Calculated properties

[r2SCAN meta-GGA] ~10 Å melt-quenched Ti2ON barrier between hcp Ru(0001) contacts, ground state among 3 small samples only, first-named layer at the bottom, close-packed rows parallel across the stack (remark: a learned potential made the glass; the film is partly ordered): Bader charge of interlayer Ti, averaged over atoms = 1.73 e, Bader charge of interlayer O, averaged over atoms = -1.32 e, Bader charge of interlayer N, averaged over atoms = -1.67 e
[r2SCAN meta-GGA] CsCl-type RhAl(110) / about 10 Å of melt-quenched TiN / CsCl-type RhAl(110) junction, ground state among 3 small samples only, first-named layer at the bottom, close-packed rows parallel across the stack (remark: a learned potential made the glass): Bader charge of interlayer Ti, averaged over atoms = 1.75 e, Bader charge of interlayer N, averaged over atoms = -1.67 e
[r2SCAN meta-GGA] about 10 Å of melt-quenched TiN sandwiched between fcc Ir(111) contacts, lowest-energy of 3 small samples, listed bottom to top, close-packed rows parallel, both leads aligned (remark: a learned potential made the glass; the film is partly ordered): Bader charge of interlayer Ti, averaged over atoms = 1.81 e, Bader charge of interlayer N, averaged over atoms = -1.60 e
[r2SCAN meta-GGA] ~7 Å melt-quenched TiO barrier between hcp Ru(0001) contacts, ground state among 3 small samples only, first-named layer at the bottom, close-packed rows parallel across the stack (remark: a learned potential made the glass): Bader charge of interlayer Ti, averaged over atoms = 1.76 e, Bader charge of interlayer O, averaged over atoms = -1.29 e